With HSE06+D3, we obtain for a nanosheet of HfPtS3Se (space group Pm, No. 6) (1-layer-thick film) a calculated band gap of 1.63 eV.

Calculations on FeGeOSe (space group Pca2_1, No. 29) with rVV10 (remark: not the ground state; without LO-TO splitting) yield a highest zone-center phonon frequency of 486 cm-1.

With DFT (r2SCAN), we obtain for Si substituting for Ge in Nb4GeC2Sb (space group P-6m2) (1 in 4) a density of states within about 0.4 eV of the Fermi level of 0.439 states/eV per atom.

Calculations on Ga substituting for Si (site 1 of 2) in TiMo2Si2C5 (space group P3m1) (1 in 8) with DFT (LDA) (remark: doubtful: it includes the strain energy of another functional's geometry) yield a substitution energy of 1.48 eV.

With DFT (r2SCAN), we obtain for an ordered Ag2Te0.5Se2.5(110) slab (space group I4/m, No. 87) (18.5-Å-thick slab) a density of states within about 0.2 eV of the Fermi level of 0.488 states/eV per atom.

With MACE-MPA-0 (machine-learned potential), we obtain for Pb2TeO5 (space group C2/m, No. 12) a highest zone-centre vibration of the computed cell of 734.8 cm⁻¹.

With DFT-PBEsol, we obtain for a Sc3RhGa2(110) slab (space group P4/mmm, No. 123) (7.0-Å-thick slab) a work function of 3.93 eV.

With DFT-PBEsol, we obtain for a Ba5Ag(110) slab (space group P4/mmm, No. 123) (8.8-Å-thick slab) a surface energy of 0.38 J/m2.

Calculations on Br substituting for Se (site 5 of 5) in Ta2Pt2Se5Te3 (space group P3m1) (1 in 20) with HSE06+D3(BJ) yield a substitution energy of 0.42 eV.

With DFT-PBEsol, we obtain for a CdZn2O3(010) slab (space group Cc, No. 9) (5.0-Å-thick slab) a surface energy of 0.98 J/m2.

With hybrid DFT (HSE06), we obtain for a TiRuRhZn(110) slab (space group P4mm, No. 99) (8.6-Å-thick slab) (remark: doubtful: it includes the strain energy of another functional's geometry) a surface energy of 2.31 J/m2.

Calculations on a Eu(10-10) slab (space group P6_3/mmc, No. 194) (9.9-Å-thick slab) with hybrid DFT (HSE06) (remark: doubtful: it includes the strain energy of another functional's geometry) yield a surface energy of 0.37 J/m2.

Calculations on Nb3C2 (space group P4/mbm) with DFT (LDA) yield a formation energy of -0.29 eV/atom.

Calculations on Sc4GeTe3 (space group Cmmm, No. 65) with hybrid DFT (HSE06) yield a density of states within about 0.4 eV of the Fermi level of 0.389 states/eV per atom.

With HSE12s, we obtain for the (010) surface of VMoAs4 (space group Cm) (4.9 Å film) a density of states within about 0.2 eV of the Fermi level of 0.433 states/eV per atom.

With MACE-MPA-0 (machine-learned potential), we obtain for Nb substituting for Ta in TaWGe (space group P31m) (1 in 9) a substitution energy of -0.14 eV.